DFT results

Pb2Sn2SeS3, sheet by DFT (PBEsol) (remark: doubtful: the cell and its end members may not have kept one structure) → ΔE_mix vs. isostructural 2D PbSnS2 and 2D PbSnSe2 16.24 meV/atom